B2GP-PLYP-D3(BJ)//ωB97X-D3(BJ) run on gas-phase ion-pair formation e⁻ + InH(NEt2) → InH⁻ + NEt2⁺ (rearranged) + e⁻ (remark: not checked against measurements) finished: 0 K thermochemical limit for the reaction = 5.94 eV
r2SCAN-D4//ωB97X-D3(BJ) run on gas-phase dissociative ionization e⁻ + Si(NMe2)2(OH) → Si(NMe2)(OH) + NMe2⁺ + 2 e⁻ (remark: not checked against measurements; a ground state's spin is unsure; the ion is taken intact, though it has a lower isomer) finished: 0 K thermochemical limit for the reaction = 10.51 eV
r2SCAN-D4//ωB97X-D3(BJ) run on the gas-phase dissociative electron attachment e⁻ + CF3SO3H → CF3SO2 + OH⁻, parent molecule: trifluoromethanesulfonic acid (remark: not checked against measurements) finished: 0 K thermochemical limit for the reaction = 1.89 eV
ωB97M-V//ωB97X-D3(BJ) run on gas-phase dissociative electron attachment e⁻ + SiMe(SiH3) → SiMe⁻ + SiH3 (remark: not checked against measurements) finished: 0 K thermochemical limit for the reaction = 1.93 eV
CCSD(T)//ωB97X-D3(BJ) run on gas-phase dissociative electron attachment e⁻ + Nb(NtBu) → Nb + NtBu⁻ (remark: not checked against measurements; some of this molecule's thresholds have a large triples correction) finished: 0 K thermochemical limit for the reaction = 5.21 eV
r2SCAN-D4//ωB97X-D3(BJ) run on the gas-phase dissociative ionization e⁻ + InCl3(NH3) → InCl2(NH3)⁺ + Cl + 2 e⁻ (remark: not checked against measurements) finished: 0 K thermochemical limit for the reaction = 11.02 eV
ωB97M-V//ωB97X-D3(BJ) run on polar dissociation of an isolated CF2Br molecule to CF2⁺ and Br⁻ by electron impact (remark: not checked against measurements) finished: 0 K thermochemical limit for the reaction = 9.43 eV
B2GP-PLYP-D3(BJ)//ωB97X-D3(BJ) run on the gas-phase ion-pair formation e⁻ + InBr3(OMe2) → InBr3⁻ + Me2O⁺ + e⁻ (remark: not checked against measurements) finished: 0 K thermochemical limit for the reaction = 8.41 eV